DFT results

formula  case  method  bond length of the newly formed N–Mg bond in the product state [angstrom]
MgF₂ surface with (110) orientation  ligand transfer F* + Ga(NMe2)3 → NMe2* + GaF(NMe2)2, which hands NMe2 to a top Mg atom (originally bonded to 5 F), 1.58 nm² cell  r²SCAN+rVV10  2.15